DFT results

At the PBEsol level, a film, in (0001) orientation, of CrAl3 (roughly 9 angstroms thick) shows a DOS within ~0.2 eV of EF of 0.535 states/eV per atom, a spin polarization around the Fermi energy of 17.30 % and a maximum spin magnetic moment on a single atom of 2.184 μ_B.

According to PBEsol, BaI4 [P-1] has a V/N of 45 Å3/atom.

Experiment gives GaAs0.6Sb0.4 (alloy, F-43m) a band gap of 0.95 eV (298 K, E0 transition; flash-evaporated films and bulk samples, optical measurement). At the MS-PBEl level, ordered GaAs0.6Sb0.4 [I-4m2, #119] (remark: doubtful: the gap is so narrow that the bands may be crossed or inverted) shows a computed smallest direct gap of 0.086 eV.

According to PBEsol, W [Pm-3n] (remark: doubtful: the average over energy may be far from the value at the Fermi level itself, and can even change the other way) has a DOS within ~0.4 eV of EF of 0.428 states/eV per atom.

At the MS-B86bl level, the (110) surface of Pt2Pd [I4/mmm] (7.8 Å film) shows a work function of 5.3 eV.

According to r2SCAN, Sc3NiAu2(10-10) surface [P-3m1, #164] (12.1 Å thin film) has a surface energy γ of 1.4 J m⁻².

According to r2SCAN, Sr substituting for Ba in BaCuSn [P4/nmm] (1 in 8) has a DOS within ~0.4 eV of EF of 0.566 states/eV per atom.

According to r2SCAN, InAl3PAs3(11-20) surface [R3m, #160] (4.1 Å thin film) has an E_vac − E_VBM of 5.9 eV.

At the PBEsol level, BaIr [P63/mmc, #194] shows a DOS within ~0.2 eV of EF of 0.494 states/eV per atom and a mean Fermi speed of 6.260 10⁵ m/s.

According to LDA, Ti3Sb [Pm-3n] has a DOS within ~0.4 eV of EF of 1.528 states/eV per atom.

According to HISS, SrV3O8(110) surface [C2/m, #12] (14.0 Å thin film) has a maximum spin magnetic moment on a single atom of 0.840 μ_B.

At the rVV10 level, a free-standing 2D crystal of Ga3TeSeS [Cm, #8] (1-layer slab) shows a cleaving energy of 0.3 J m⁻².

At the PET-MAD-S 1.6+D3(BJ) (machine-learned potential) level, a free-standing 2D crystal of LiCdI3 [C2/m, #12] (1-layer slab) shows a cleaving energy of 0.2 J m⁻².

According to r2SCAN, the point defect Cu_Rh in TiVRhGa [F-43m, #216] (1 out of 8) has a substitutional energy of 2.6 eV.

According to PBEsol, the point defect Ge_Se in chalcopyrite AgAlSe2 (1 out of 16) has a substitutional energy of 2.7 eV.

According to SCAN+rVV10, a neutral Ga vacancy in BaGa2B2O7 [Cmcm] (24-atom cell, from the pure elements) (remark: doubtful: it includes the strain energy of another functional's geometry) has a ΔEf of 10.0 eV.

At the PBEsol level, Hf5Fe4Cu(110) surface [P4/mmm, #123] (8.7 Å thin film) (remark: doubtful) shows a spin polarization around the Fermi energy of -26.27 %.

At the HISS level, the (110) surface of Ba3LaS4 [P2/c] (11.1 Å film) shows a DOS within ~0.2 eV of EF of 0.290 states/eV per atom.

At the PBEsol level, Co3PtCu3 [R3m, #160] (remark: without LO-TO splitting) shows an ω_max(Γ) of 281 cm⁻¹.

According to LDA, NiSbTe(001) surface [P213, #198] (9.4 Å thin film) has a DOS within ~0.2 eV of EF of 0.477 states/eV per atom.

At the LDA level, MnFe2Ni3(100) surface [C2/m, #12] (3.7 Å thin film) shows a magnetization M of 1.9 μB per atom.

At the r2SCAN level, Ti6BSb2 [P-62m] shows an a-axis lattice constant of 7.001 Å and a unit cell dimension c of 3.532 Å.

According to PET-MAD-S 1.6 (machine-learned potential), Nb4Ru8LiIn3 [Pm-3m, #221] has a transverse wave speed cT in a polycrystalline solid of 3.324 km s⁻¹ and a Debye temperature from elastic wave velocities of 440.7 K.

At the r²SCAN+D3(BJ) level, RbLiWO4(100) surface [I-4, #82] (8.6 Å thin film) shows an E_vac − E_VBM of 7.4 eV.